At the r2SCAN meta-GGA level, wurtzite Al₀.₇₅Sc₀.₂₅N co-doped with Ca (2.08% of cation sites) and Hf (2.08% of cation sites) (fully relaxed, single Al₃₄Sc₁₂HfCaN₄₈ SQS, single domain) (remark: the same calculation in r2SCAN+rVV10 missed its lab check) shows a d33 of 14.5 pm/V, a d31 of -5.5 pm/V, a d15 of -2.8 pm/V and a d33,f piezo coefficient of a clamped thin film (c-axis direction) of 8.87 pm/V. At the DFT-LDA level, wurtzite Al₀.₇₅Sc₀.₂₅N co-doped with Zn (8.33% of cation sites) and Ti (8.33% of cation sites) (fully relaxed, single Al₂₈Sc₁₂Ti₄Zn₄N₄₈ SQS, single domain) (remark: the same calculation in r2SCAN+rVV10 missed its lab check) shows a d33 of 29.1 pm/V, a d31 of -10.5 pm/V, a d15 of -2.7 pm/V and a d33,f piezo coefficient of a clamped thin film (c-axis direction) of 14.11 pm/V. At the DFT-LDA level, wurtzite Al₀.₇₅Sc₀.₂₅N co-doped with Mg (2.08% of cation sites) and Si (2.08% of cation sites) (fully relaxed, single Al₃₄Sc₁₂SiMgN₄₈ SQS, single domain) (remark: the same calculation in r2SCAN+rVV10 missed its lab check) shows a d33 of 18.0 pm/V, a d31 of -6.7 pm/V, a d15 of -3.1 pm/V and a d33,f piezo coefficient of a clamped thin film (c-axis direction) of 10.30 pm/V. According to r2SCAN+rVV10, wurtzite AlN co-doped with Ca (12.5% of cation sites) and Ge (12.5% of cation sites) (fully relaxed, single Al₃₆Ca₆Ge₆N₄₈ SQS, single domain) (remark: this method missed its lab check) has a d33 of 6.0 pm/V, a d31 of -2.5 pm/V, a d15 of -3.8 pm/V and a d33,f piezo coefficient of a clamped thin film (c-axis direction) of 4.30 pm/V. According to r2SCAN+rVV10, wurtzite GaN with Zn on 6.25% of the cation sites and compensating vacancies on 2.08% of the N sites (stress-free, one quasi-random Ga45Zn3N47 cell, single domain) (remark: this method missed its lab check) has a d33 of 3.0 pm/V, a d31 of -1.5 pm/V, a d15 of -3.5 pm/V and a d33,f piezo coefficient of a clamped thin film (c-axis direction) of 2.20 pm/V. At the DFT-LDA level, wurtzite GaN co-doped with Mg (4.17% of cation sites) and Ta (2.08% of cation sites) (fully relaxed, single Ga₄₅Mg₂TaN₄₈ SQS, single domain) (remark: the same calculation in r2SCAN+rVV10 missed its lab check) shows a d33 of 3.2 pm/V, a d31 of -1.6 pm/V, a d15 of -3.5 pm/V and a d33,f piezo coefficient of a clamped thin film (c-axis direction) of 2.33 pm/V. According to r2SCAN+rVV10, wurtzite GaN doped with Si (12.5% of cation sites), charge-compensated by cation vacancies (4.17% of cation sites) (fully relaxed, single Ga₄₀Si₆N₄₈ SQS, single domain) (remark: this method missed its lab check) has a d33 of 2.8 pm/V, a d31 of -1.4 pm/V, a d15 of -3.2 pm/V and a d33,f piezo coefficient of a clamped thin film (c-axis direction) of 2.14 pm/V. According to r2SCAN meta-GGA, w-ZnO with 25% Mg on the cation sublattice, ordered as complete columns parallel to c (Zn₃₆Mg₁₂O₄₈ periodic cell, no epitaxial constraint, relaxed lattice, free of domain walls) (remark: the same calculation in r2SCAN+rVV10 missed its lab check) has a d33 of 12.9 pm/V, a d31 of -6.1 pm/V, a d15 of -11.3 pm/V and a d33,f piezo coefficient of a clamped thin film (c-axis direction) of 6.54 pm/V.